Calculated properties

the gas-phase ion-pair formation e⁻ + AlMe2(CH2tBu) → AlMe(CH2tBu)⁺ + CH3⁻ + e⁻; B2GP-PLYP-D3(BJ)//ωB97X-D3(BJ) (remark: not checked against measurements); 0 K thermochemical threshold energy: 9.22 eV
capture of a free electron by vapor-phase SiCl(NH3) with dissociation to SiCl⁻ + NH3; CCSD(T)//ωB97X-D3(BJ) (remark: not checked against measurements); 0 K thermochemical threshold energy: -0.41 eV
reaction YOF(g) + e⁻ → YF⁻(g) + O(g); ωB97M-V//ωB97X-D3(BJ) (remark: not checked against measurements); 0 K thermochemical threshold energy: 5.92 eV
the gas-phase dissociative electron attachment e⁻ + C2H5I → C2H5 + I⁻, parent molecule: iodoethane; CCSD(T)//ωB97X-D3(BJ) (remark: not checked against measurements); 0 K thermochemical threshold energy: -0.63 eV